r²SCAN+rVV10//rev-vdW-DF2 predicts that the reaction Al(hfac)* → Al* + hfac* on Al-terminated θ-CuAl2(001) precovered with 8.2 F per nm² (1.83 nm² cell, hfac: hexafluoroacetylacetonate) (remark: the same calculation in rev-vdW-DF2 missed its lab check on clean surfaces' barriers; the surface itself rearranges; the barrier may be too high, as the path starts above the reactants' lowest state; the layer rearranges into a higher form than its reference, and a lower one may exist; may include a further rebuilding of the surface) has an activation energy from the adsorbed reactant of 1.61 eV. r²SCAN+rVV10 gives a Si atom (in SiH3; bonded to 3 H, and to O of the surface) of reacted SiH3Cl (split into SiH3 (on O) and Cl (on Zr)) on clean (-111)-oriented monoclinic ZrO2 surface (coverage 0.75 × 10¹⁴ cm⁻²) (remark: other products may be lower) a shortest Si–H bond of 1.48 Å, a d_max(Si–H) of 1.50 Å, a silicon–oxygen bond distance to the surface of 1.65 Å and a Δz above the uppermost heavy atom of the adsorbate-free surface of 1.4 Å. rev-vdW-DF2 gives CH3OH on F/Rh(111) at an F precoverage of 11.9 atoms/nm² (1.01 nm² surface supercell) (remark: this method missed its lab check on clean surfaces) a binding energy to the surface (negative if bound) of -1.44 eV and a weakening of adsorption relative to the clean surface (positive if weaker) of -0.78 eV. G0W0@ωB97X-D3(BJ)//ωB97X-D3(BJ) predicts that gaseous Ru(allyl)I(CO)2 (name: (allyl)dicarbonyliodoruthenium) (remark: not checked against measurements) has a binding energy of occupied level 7, counted from the highest, with levels of like energy grouped of 12.3 eV, a binding energy of occupied level 8, counted from the highest, with levels of like energy grouped of 14.2 eV, a binding energy of occupied level 9, counted from the highest, with levels of like energy grouped of 15.5 eV, a binding energy of occupied level 10, counted from the highest, with levels of like energy grouped of 16.0 eV, a binding energy of occupied level 11, counted from the highest, with levels of like energy grouped of 16.2 eV and a binding energy of occupied level 12, counted from the highest, with levels of like energy grouped of 16.6 eV. HSE06 predicts that a near-interface Si dangling bond (three N neighbours) with an extra F, Si3N4 on polar-face Al0.25Ga0.75N (1.0 Å into amorphous Si3N4 from interface 2 (N face, (000-1), of Al0.25Ga0.75N)) (remark: one site in one model; the site was built around H, so may be tight; a lower structure may be missing; not checked against measurements) has a F passivation (binding) energy vs. interstitial F at 4.7 Å depth in amorphous Si3N4, EF − EV = 0 in Al0.25Ga0.75N, positive if bound of 3.65 eV, a F binding energy (positive if bound) relative to interstitial F 4.7 Å into amorphous Si3N4, Fermi level at mid-gap of Al0.25Ga0.75N of 2.54 eV and a F passivation (binding) energy vs. interstitial F at 4.7 Å depth in amorphous Si3N4, EC − EF = 0 in Al0.25Ga0.75N, positive if bound of 1.77 eV. harmonic transition-state theory on optB88-vdW//rev-vdW-DF2 gives the reaction MoI* → Mo* + I* on Mo/Si-terminated tetragonal MoSi2(110) (remark: the same calculation in rev-vdW-DF2 missed its lab check on barriers) a log10 of the forward rate constant in s⁻¹ at 200 °C of 5.4, a log10 of the forward rate constant in s⁻¹ at 300 °C of 6.7, a log10 of the forward rate constant in s⁻¹ at 400 °C of 7.6 and a log10(k_rev/s⁻¹) at 300 °C, per site at unit coverages of 11.4. DD-RSH-CAM gives C on Zr's site in HfZrO4 [P21] (an ordered alloy) (remark: this charge state isn't settled) a d_min(C–O), q = +4 of 1.23 Å and a C dopant offset from the lattice site at q = +4 of 1.17 Å. rev-vdW-DF2//r²SCAN+rVV10 predicts that the ligand transfer F* + Zn(CH3)2 → CH3* + ZnF(CH3), which hands CH3 to a top Zn atom (originally bonded to 5 F) on ZnF2 (110) (surface unit cell of 1.65 nm²) (remark: not checked against measurements) has a reactant adsorption energy before reaction (negative means binding) of -0.60 eV, an E_rxn, isolated reactants to isolated products of 0.93 eV, an energy of reaction from the isolated reactants to the adsorbed products, without desorption of -0.51 eV, a desorption energy of the product molecule of 1.45 eV and an E_rxn for the most stable form of the surface found, isolated reactants to isolated products of 0.60 eV.